NeSrTa2O6 (Amm2); HSE06 hybrid DFT; magnetic moment: 0.00 μB per atom
La3Te2I2 (R-3m); vdW-DF3-opt2; magnetic moment: 0.00 μB per atom
silver chromium fluoride (Ag7Cr2F9) (P3); r2SCAN meta-GGA; magnetic moment: 0.00 μB per atom
Sc2MnCo3 intermetallic (R-3m); DFT (PBE); magnetic moment: 0.54 μB per atom
nickel gold telluride (NiAuTe4) (P2/m); r2SCAN meta-GGA (remark: the magnetic order is undecided); magnetic moment: 0.09 μB per atom
rhodium telluride (RhTe) (P6_3/mmc); r²SCAN+D4; magnetic moment: 0.00 μB per atom
CaCu2Ga (Pnma); r2SCAN meta-GGA; magnetic moment: 0.00 μB per atom
Mg11Bi8 intermetallic (P-3m1); DFT (PBE); magnetic moment: 0.00 μB per atom